First-principles data

LDA gives a (010)-oriented surface of indium gallium arsenide InGa2As3 (No. 44) (6.1 Å film) a surface energy of 0.8 J/m².

r2SCAN predicts that ordered Si0.3125Ge0.6875 (No. 6) has a computed band gap of 0.4 eV.